{"compound": "Ca3Rh3Si2", "space_group": "Pnma", "method": "DFT (r2SCAN)", "DOS(E_F) [per eV per atom]": 0.46}
{"compound": "N₂H₈Mo₄O₁₃", "space_group": "P1̄, no. 2", "method": "r2SCAN+rVV10", "nearest-neighbour N–H distance [angstrom]": 1.02, "nearest-neighbour Mo–O distance [angstrom]": 1.69, "nearest-neighbour H–O distance [angstrom]": 1.82}
{"compound": "GaCuNiCa", "space_group": "R3m, no. 160", "method": "DFT (r2SCAN)", "ħω_p (intraband, unscreened) [eV]": 6.05, "lowest bare plasma energy over all polarisations [eV]": 3.45, "lowest plasmon frequency [eV]": 5.86, "−ε_1/ε_2 at 633 nm": 0.49, "percentage of solar radiation absorbed by an opaque slab [%]": 36, "visible transmittance T_vis at a film thickness of 10 nm [%]": 44}
{"compound": "BaYSi4", "space_group": "Pbam", "method": "DFT (r2SCAN)", "Ba 5d PDOS at E_F (states/eV/Ba atom)": 0.38, "Y 4d PDOS at E_F (states/eV/Y atom)": 0.52, "Si 3p PDOS at E_F (states/eV/Si atom)": 0.26}
{"compound": "Pd₄Sr₂Ge₃Si", "space_group": "P4̄m2, no. 115", "method": "DFT (r2SCAN)", "number of electrons in occupied 4d states per Pd atom": 9.3, "DOS-weighted average of E − E_F over occupied Pd 4d states [eV]": -3.63, "number of electrons in occupied 4s states per Ge atom": 1.5, "DOS-weighted average of E − E_F over occupied Ge 4s states [eV]": -8.74, "number of electrons in occupied 4p states per Ge atom": 3.0, "DOS-weighted average of E − E_F over occupied Ge 4p states [eV]": -3.01}
{"compound": "Fe₄LaSr₃O₁₂", "space_group": "Im3̄m, no. 229", "method": "r2SCAN+U", "bare plasma frequency ω_pl [eV]": 3.14, "square root of the mean-square Fermi velocity [×10⁵ m/s]": 6.46, "ρ_0 × λ [×10⁻¹⁶ Ω m²]": 33.7, "degree of transport spin polarisation [%]": 100}
{"compound": "PuTh₂Ba₃N₆", "space_group": "C2/m, no. 12", "method": "DFT (r2SCAN)", "saturation magnetic polarisation J_s [T]": 0.20}
{"compound": "HfInNiTe₃", "space_group": "P2₁/m, no. 11", "method": "r2SCAN+rVV10", "Fermi-level DOS including spin-orbit effects [per eV per atom]": 0.41}